Calculated properties

Task: estimate the PET-MAD (a learned potential) result for O on Zr(0001) exposed to 1000 L O2 at 300 K.
Answer: differential adsorption energy of atomic oxygen at the coverage reached -6.46 eV and average adsorption energy E_ads per oxygen adatom -6.82 eV

Task: estimate the PET-MAD (a learned potential) result for O on Rh(111) exposed to 1.5 L O2 at 200 K.
Answer: differential adsorption energy of atomic oxygen at the coverage reached -2.50 eV and average adsorption energy E_ads per oxygen adatom -2.70 eV

Q: What does r²SCAN (VASP) give for oxygen on Pt_ML/Ir(111) exposed to 300 L O2 at 600 K?
A: The differential adsorption energy of atomic oxygen at the coverage reached is -0.727 eV and the average adsorption energy E_ads per oxygen adatom is -0.66 eV.

Task: estimate the PET-MAD (a learned potential) result for O on Ir(111) exposed to 10 L O2 at 450 K.
Answer: differential adsorption energy of atomic oxygen at the coverage reached -2.13 eV and average adsorption energy E_ads per oxygen adatom -2.46 eV

Task: estimate the the mean of r²SCAN and BEEF-vdW result for oxygen on Rh_ML/Ir(111) exposed to 30 L O2 at 200 K.
Answer: differential adsorption energy of atomic oxygen at the coverage reached -1.51 eV and average adsorption energy E_ads per oxygen adatom -1.73 eV

Q: What does PET-MAD (a learned potential) give for O on Ag(111) exposed to 300 L O2 at 600 K?
A: The differential adsorption energy of atomic oxygen at the coverage reached is -1.42 eV and the average adsorption energy E_ads per oxygen adatom is -1.40 eV.

Q: What does PET-MAD (a learned potential) give for O on Ru(0001) exposed to 1 L O2 at 350 K?
A: The differential adsorption energy of atomic oxygen at the coverage reached is -3.40 eV and the average adsorption energy E_ads per oxygen adatom is -3.60 eV.

Q: What does PET-MAD (a learned potential) give for oxygen on Pt_ML/Ru(0001) exposed to 1000 L O2 at 450 K?
A: The differential adsorption energy of atomic oxygen at the coverage reached is -0.785 eV and the average adsorption energy E_ads per oxygen adatom is -1.30 eV.

Q: What does the mean of r²SCAN and BEEF-vdW give for oxygen on a monolayer of Mo on W(110), after 3 L of O2 at 350 K?
A: The differential adsorption energy of atomic oxygen at the coverage reached is -4.02 eV and the average adsorption energy E_ads per oxygen adatom is -4.23 eV.

Task: estimate the BEEF-vdW (VASP) result for oxygen on Pd_ML/Au(111) exposed to 3 L O2 at 200 K.
Answer: differential adsorption energy of atomic oxygen at the coverage reached -1.19 eV and average adsorption energy E_ads per oxygen adatom -1.16 eV

Q: What does the mean of r²SCAN and BEEF-vdW give for O on W(110) exposed to 100 L O2 at 350 K?
A: The differential adsorption energy of atomic oxygen at the coverage reached is -3.38 eV and the average adsorption energy E_ads per oxygen adatom is -3.85 eV.